Q: What does DD-PBE0 on HSE06 geometries give for the complex formed by a substitutional N impurity at the O site and a substitutional Ag impurity at the Zn site in B4 zinc monoxide (charge -1, spin 1/2, about C3v symmetry, nucleus: Zn with 1 N at 1.92 Å and 3 O at 1.99 to 2.02 Å, 1.92 Å from the atom with the most spin, mean of 3 alike)?
A: The quadrupole coupling eQVzz/h of ⁶⁷Zn is -19.5 MHz and the net spin on the atom (in its Voronoi cell) is 0.011 electrons.